Calculated properties

formula	space group	theory	result
Na2PtTe2	Cmc21	r2SCAN+SOC	magnitude of the valence-band spin splitting 37 meV; valence-band spin-splitting coefficient α 0.31 eV Å; CB spin splitting 16 meV
C9H13FN6O3	P-1	r2SCAN+rVV10 shifted to the HSE06 gap	photon energy at which the direct absorption coefficient reaches 1 μm⁻¹ 4.28 eV; calculated absorption edge offset above E_g 0.23 eV; photon energy at which the direct absorption coefficient reaches 10 μm⁻¹ 4.48 eV; absorption coefficient at 589 nm from direct transitions 0.00 per μm; ideal solar conversion efficiency of a 0.5 micron thick PV cell without phonon-assisted absorption 0.0 %